Computed values

BaSrZn6In (P-3m1, No. 164), P-3m1 atomic arrangement with 100% mixed pairs by BLYP (remark: doubtful: it includes the strain energy of another functional's geometry) -> energy relative to the ordered P3m1 structure 1.532 meV per atom
ScHf3C2Te2 (P-3m1, No. 164), P-3m1 atomic arrangement with 0% mixed pairs by HSE (remark: doubtful: it includes the strain energy of another functional's geometry) -> energy relative to the ordered P3m1 structure 0.897 meV per atom
Ta3MoN2 (P-3m1, No. 164), P-3m1 atomic arrangement with 12% mixed pairs by PET-OMAD-S (machine-learned potential) -> energy relative to the ordered P3m1 structure 3.899 meV per atom
HfNbMo2N4 (P-3m1, No. 164), P-3m1 atomic arrangement with 33% mixed pairs by BLYP (remark: doubtful: it includes the strain energy of another functional's geometry) -> energy relative to the ordered P3m1 structure -0.271 meV per atom
V3MnGa2C2 (P-6m2, No. 187) by optPBE-vdW (remark: doubtful: it includes the strain energy of another functional's geometry) -> energy relative to the ordered P3m1 structure 0.425 meV per atom
ordered Hf0.75Ti0.25P (P-6m2, No. 187), P-6m2 atomic arrangement with 0% mixed pairs by TM (remark: doubtful: it includes the strain energy of another functional's geometry) -> energy relative to the ordered P3m1 structure 1.352 meV per atom